compound; case; functional; atomic spin population (Voronoi partitioning) [electrons]
monoclinic HfO2; (Sc_Hf + W_Hf) complex, charge -1, spin 1, about C1 symmetry, nucleus: Hf with 7 O at 2.05 to 2.25 Å, 3.41 Å from the atom with the most spin; DD-PBE0 on HSE06 geometries; 0.005